Simulation summary

PBEsol gives Ca3LaRh4Sn8 (space group Cm) a ΔE$_f$ of -0.7 eV per atom.
r²SCAN predicts that Ir substituting for Co in Y2Ru3CoSi4 (space group P-4m2) (1 in 4) has a substitution energy of -1.4 eV.
optB88-vdW gives the intermetallic CoNi$_5$(100) surface (space group Cmmm, No. 65) (10.4 Å thick film) a net magnetic moment μ of 0.8 μB per atom.
PBEsol gives the point defect V$_\text{I}$ (q = 0) (next to 2 Ge) in Cs$_2$GeI$_4$ (space group I4/mmm, No. 139) (35 atoms per supercell, pure elements as reference) a formation energy of 2.2 eV.
HSE06+D3(BJ) gives the point defect V$_\text{Pt}$ (q = 0) (site 2 of 2) in tin platinum selenide (SnPt$_3$Se$_8$) (space group P$\bar{3}$m1, No. 164) (36 atoms per supercell, pure elements as reference) (remark: doubtful: it includes the strain energy of another functional's geometry) a formation energy of 4.3 eV.
PBEsol predicts that the point defect Ga$_\text{Sc}$ (q = 0) (8-fold site) in intermetallic Sc$_4$PdCu$_2$Ga (space group R$\bar{3}$m, No. 166) (32 atoms per supercell, pure elements as reference) has a formation energy of 0.7 eV.
HSE06 gives the InGaPSb(100) surface (space group Pmm2, No. 25) (14.7 Å thick film) an electron affinity (EA) of 4.0 eV.
optB88-vdW predicts that the intermetallic Sr$_8$MgIn$_2$(001) surface (space group Immm, No. 71) (16.1 Å thick film) has an electronic density of states near the Fermi level (within about 0.2 eV) of 0.756 states/eV per atom.